When the (111) facet of ZnMgGe [P4/nmm] is calculated with r2SCAN (remark: on (111), C next to Mg, H to Ge), the dissociative chemisorption energy of CH4 with fragments on neighbouring sites at the r²SCAN level is 1.31 eV.

We ran r2SCAN on the (01-12) facet of Ga2AuPr [R-3m] (remark: on (01−12), nearest to Ga and Pr) and found that its dissociative chemisorption energy of CH4 with fragments on neighbouring sites at the r²SCAN level is 0.73 eV.

When the (20-1) facet of Ti7Ga2O6 [C2/m] is calculated with r2SCAN (remark: on the O side of (20−1), C next to Ti, H to Ga and Ti), the dissociative chemisorption energy of CH4 with fragments on neighbouring sites at the r²SCAN level is 0.05 eV.

We ran r2SCAN on the (101) facet of NiMgGe [Pnma] (remark: on (101), C next to Mg, H to Ni) and found that its dissociative chemisorption energy of CH4 with fragments on neighbouring sites at the r²SCAN level is 0.35 eV.

We ran r2SCAN on the (001) facet of Ti3B4 [Immm] (remark: on (001), next to Ti) and found that its dissociative chemisorption energy of CH4 with fragments on neighbouring sites at the r²SCAN level is -1.14 eV.

We ran r2SCAN on the (102) surface of DyPd4P3 [P4/mmm] (remark: on (102), nearest to Dy and P) and found that its dissociative chemisorption energy of CH4 with fragments on neighbouring sites at the r²SCAN level is 1.21 eV.

We ran r2SCAN on the (11-20) facet of Zn2Mg3Ac [P6/mmm] (remark: on the Ac3MgZn2 side of (11−20), C next to Ac, H to Ac and Mg) and found that its dissociative chemisorption energy of CH4 with fragments on neighbouring sites at the r²SCAN level is -0.51 eV.

When the (100) facet of alpha-dicobalt silicate is calculated with r2SCAN (remark: on (100), next to Co), the dissociative chemisorption energy of CH4 with fragments on neighbouring sites at the r²SCAN level is 1.48 eV.

We ran r2SCAN on the (110) surface of Rh2HfAl [Fm-3m] (remark: on (110), next to Hf and Rh) and found that its dissociative chemisorption energy of CH4 with fragments on neighbouring sites at the r²SCAN level is -0.29 eV.

We ran r2SCAN on the (0001) surface of hexagonal ReB2 [P63/mmc] (remark: on the Re side of (0001), nearest to Re) and found that its dissociative chemisorption energy of CH4 with fragments on neighbouring sites at the r²SCAN level is -0.51 eV.

When the (10-12) surface of LaScCu4 [P6/mmm] is calculated with r2SCAN (remark: on (10−12), next to Cu and Sc), the dissociative chemisorption energy of CH4 with fragments on neighbouring sites at the r²SCAN level is -0.29 eV.

When the (10-10) facet of Re2B3 [P63/mmc] is calculated with r2SCAN (remark: on (10−10), nearest to Re), the dissociative chemisorption energy of CH4 with fragments on neighbouring sites at the r²SCAN level is -1.08 eV.